Simulation summary

Within DFT (LDA), a single-layer SnS sheet with the SnS-type lattice (+1% in-plane biaxial strain, no polar off-centering, same unit cell as the polar structure) (remark: not checked against measurements) is found to have an energy relative to the polar form of 3.80 meV per 4-atom cell.
Within HSE06 on r2SCAN+rVV10 geometries, an SnS-type monolayer of GeS (at +2% strain along the zigzag axis with the other axis held, in a form with no polar shift, on the polar form's lattice) (remark: not checked against measurements) is found to have an energy relative to the polar form of 795.37 meV per 4-atom cell.
Within r2SCAN+rVV10, the SnS-type SnTe monolayer (at +2% strain along the armchair axis with the other axis held, in a form with the polar displacement turned along the zigzag axis, on the polar form's lattice) (remark: not checked against measurements) is found to have an energy relative to the polar form of 31.15 meV per 4-atom cell.